First-principles data

formula	system	theory	remark	per-cell infrared absorption intensity for light polarized normal to the surface [km/mol]
α-cristobalite SiO2(101) with 4.9 single silanols per nm²	band of the O-H stretch of hydrogen-bonded OH bonded to In and Si (one mode per cell) at the reacting site after the step In-O-H* + HfCl4 → In-O-HfCl3* + HCl (earlier: InMe3 binds at O-H and loses Me as CH4, then H2O replaces the grafted group's Me with OH, releasing CH4 (twice)), 1.6 nm² cell	r2SCAN+rVV10	not checked against measurements; the product may have lower forms	73